r²SCAN gives Ca3PaPu2N6 [#12] a partial DOS of Ca 3d states at E_F per eV and Ca atom of 0.069, a partial DOS of Pa 6d states at E_F per eV and Pa atom of 0.057, a partial DOS of Pa 5f states at E_F per eV and Pa atom of 0.24, a partial DOS of Pu 6d states at E_F per eV and Pu atom of 0.075, a partial DOS of Pu 5f states at E_F per eV and Pu atom of 1.72 and a partial DOS of N 2p states at E_F per eV and N atom of 0.032.